a 4-layer stack of H-MoTe2 in AbA CaC AcA CbC stacking (atomic planes listed from the bottom, A/B/C for anions and a/b/c for cations) was studied in rev-vdW-DF2 (remark: not checked against measurements), where its interlayer gap d between layers 1 and 2 from the bottom, measured between facing atomic planes equals 3.444 Å, its interlayer gap d between layers 2 and 3 from the bottom, measured between facing atomic planes equals 3.407 Å and its interlayer gap d between layers 3 and 4 from the bottom, measured between facing atomic planes equals 3.444 Å.
Within rev-vdW-DF2, a 5-layer stack of WSe2 in AbA BcB CaC AcA BaB stacking (atomic planes listed from the bottom, A/B/C for anions and a/b/c for cations) (remark: not checked against measurements) is found to have an interlayer gap d between layers 1 and 2 from the bottom, measured between facing atomic planes of 3.185 Å, an interlayer gap d between layers 2 and 3 from the bottom, measured between facing atomic planes of 3.185 Å, an interlayer gap d between layers 3 and 4 from the bottom, measured between facing atomic planes of 3.177 Å and an interlayer gap d between layers 4 and 5 from the bottom, measured between facing atomic planes of 3.185 Å.
3L WS$_2$ (AbA/BcB/AbA) (atomic planes listed from the bottom, A/B/C for anions and a/b/c for cations) was studied in r²SCAN+rVV10, where its interlayer gap d between layers 1 and 2 from the bottom, measured between facing atomic planes equals 3.130 Å and its interlayer gap d between layers 2 and 3 from the bottom, measured between facing atomic planes equals 3.130 Å.
a stack of MoS2, MoS2 and WS2 (bottom to top) in AbA CaC BcB stacking (stacking sequence read from the bottom up, capital letters denote anions, lattice-matched by strain) was studied in r²SCAN+rVV10 (remark: not checked against measurements), where its interlayer gap d between layers 1 and 2 from the bottom, measured between facing atomic planes equals 3.103 Å and its interlayer gap d between layers 2 and 3 from the bottom, measured between facing atomic planes equals 3.117 Å.
a 5-layer stack of MoS2 in AbA BcB CbC BcB CbC stacking (atomic planes listed from the bottom, A/B/C for anions and a/b/c for cations) was studied in LDA (remark: not checked against measurements), where its interlayer gap d between layers 1 and 2 from the bottom, measured between facing atomic planes equals 2.894 Å, its interlayer gap d between layers 2 and 3 from the bottom, measured between facing atomic planes equals 2.928 Å, its interlayer gap d between layers 3 and 4 from the bottom, measured between facing atomic planes equals 2.929 Å and its interlayer gap d between layers 4 and 5 from the bottom, measured between facing atomic planes equals 2.925 Å.
a 5-layer stack of BN in Ab Ba Ac Ba Ab stacking (atomic planes listed from the bottom, A/B/C for anions and a/b/c for cations) was studied in r²SCAN+rVV10, where its interlayer gap d between layers 1 and 2 from the bottom, measured between facing atomic planes equals 3.285 Å, its interlayer gap d between layers 2 and 3 from the bottom, measured between facing atomic planes equals 3.261 Å, its interlayer gap d between layers 3 and 4 from the bottom, measured between facing atomic planes equals 3.261 Å and its interlayer gap d between layers 4 and 5 from the bottom, measured between facing atomic planes equals 3.285 Å.